DFT results

formula; space group; method; atomic volume [Å^3/atom]
SrCaNi(PO₄)₂; P-1; r2SCAN+U; 12.5